GeTa$_3$C$_3$Sn (space group Amm2) by SCAN → density of electronic states g(E) within roughly 0.2 eV on either side of the Fermi level 0.365 states/eV per atom
LuSbI$_6$ (space group C2) by SevenNet-0+D3(BJ) (machine-learned potential) → Hill shear modulus 5.90 GPa, isotropic Young's modulus in the Voigt–Reuss–Hill (VRH) scheme 15.20 GPa, VRH Poisson's ratio 0.287